Simulation summary

DFT (PBEsol) gives a neutral zinc-on-cadmium antisite (site 1 of 2) in Cd₃ZnS₄ (Amm2) (32-atom supercell, referenced to the pure elements) a defect formation enthalpy ΔH_f of -0.28 eV. optB88-vdW predicts that a neutral vacant sulfur site (site 2 of 2) in Zr₂S₃ (C2/m) (30-atom supercell, S-rich conditions) (remark: doubtful: it includes the strain energy of another functional's geometry) has a defect formation enthalpy ΔH_f of 4.06 eV. WC predicts that a neutral tellurium self-interstitial in Cd₄ZnSe₄Te (Cm) (30-atom supercell, referenced to the pure elements) (remark: doubtful: it includes the strain energy of another functional's geometry) has a defect formation enthalpy ΔH_f of 1.49 eV. HSE06 hybrid DFT predicts that a neutral Si-on-Zn antisite (4-fold site) in Sr2Zn3Al4Si (P-4m2) (30-atom cell, from the pure elements) (remark: doubtful: it includes the strain energy of another functional's geometry) has a defect formation enthalpy ΔH_f of 0.12 eV.